crystal; space group; theory; average Bader charge of Ba [e]; average Bader charge of Ca [e]; average Bader charge of La [e]; average Bader charge of Pt [e]
Ba1 Ca2 La1 Pt1; No. 123; r2SCAN; 0.59; 1.15; 0.12; -3.01